Calculated properties

| formula | symmetry | case | theory | remark | result |
|---|---|---|---|---|---|
| ScInPbI6 | P312, no. 149 | - | DFT-PBEsol | without LO-TO splitting | highest Γ-point phonon frequency 195 cm-1 |
| Ru2Ir3Co | Amm2, no. 38 | +2% uniaxial strain along [100], other dimensions held | DFT (LDA) | - | net spin moment 0.12 μ_B/atom |